DFT results

C4H15NO12Si5 (#4); r2SCAN+rVV10; 2p orbital population per C atom (occupied states) 3.1; centroid of the occupied C 2p PDOS (E_VBM = 0) -4.08 eV; 2p orbital population per O atom (occupied states) 5.2; centroid of the occupied O 2p PDOS (E_VBM = 0) -2.82 eV
Cu6Ga (#148); DFT-r2SCAN; Cu-3d N(EF) per eV per Cu atom 0.11; Ga-4s N(EF) per eV per Ga atom 0.087; Ga-4p N(EF) per eV per Ga atom 0.44
Cu2GeSe3 (#157); DFT-r2SCAN; real part of the relative permittivity at 633 nm 5.3; imaginary dielectric function ε2(633 nm) 6.0
FeNi2Ga3 (#123); DFT-r2SCAN; electronic density of states at the Fermi level N(EF) 0.35 per eV per atom
NbNiPt6 (#69); DFT-r2SCAN; electronic density of states at the Fermi level N(EF) 0.72 per eV per atom
Rb2ZnSn (Cmcm); DFT-r2SCAN; nearest-neighbour bond length d(Zn–Sn) 2.58 Å; minimum Rb–Rb interatomic distance 3.80 Å
Ba5Ta2O9Cl2 (#194); DFT-r2SCAN; r²SCAN bandgap excluding SOC 4.15 eV
ZrMnGe2 (#129); DFT-r2SCAN; ρ × λ (worst axis) 34.0 ×10⁻¹⁶ Ω m²
La4AuAl (#11); DFT-r2SCAN; real part of the relative permittivity at 633 nm -9.8; imaginary dielectric function ε2(633 nm) 23
IrInGa (Pnma); DFT-r2SCAN; unscreened Drude plasma frequency ħω_p 4.99 eV; minimum Drude plasma frequency over polarization directions 4.23 eV; position of the lowest plasmon resonance 15.25 eV; solar-weighted absorptance of an optically thick sample 45 %; light transmittance τv of a 10 nm layer 28 %; hyperbolic bandwidth 0.00 eV
CsFe(SeO3)(SeO4) (#155); r2SCAN+U; electron effective mass m* 11.00 mₑ
Rb2Np(PO4)2 (#147); DFT-r2SCAN; E_hull 0.0 meV/atom; E_coh per atom 5.50 eV per atom; mass density 4.21 g/cm3; formation energy per atom including spin-orbit coupling -2.781 eV per atom
HgTcO4F (#12); r2SCAN+rVV10; nearest-neighbour bond length d(Tc–O) 1.69 Å; nearest-neighbour bond length d(Hg–F) 2.09 Å
Ba7InBi2O2 (#139); r2SCAN+rVV10; average Bader volume per Ba atom 29.9 Å³; average Bader volume per In atom 56.9 Å³; average Bader volume per Bi atom 61.7 Å³; average Bader volume per O atom 17.0 Å³
BaMg2AuIn (#107); DFT-r2SCAN; magnitude of the Mg quadrupole coupling constant 1.45 MHz; highest Mg NQR frequency 0.433 MHz; EFG Vzz (In) -0.37 ×10²¹ V/m²; EFG asymmetry parameter η at the In site 0.00; magnitude of the In quadrupole coupling constant 6.98 MHz; highest In NQR frequency 1.16 MHz
La2NiAs2 (#194); DFT-r2SCAN; G 43.9 GPa; Young modulus 113 GPa; lateral contraction ratio ν 0.29; mass density 6.71 g/cm3; hydrostatic bulk modulus 87.5 GPa; universal anisotropy index A^U 0.17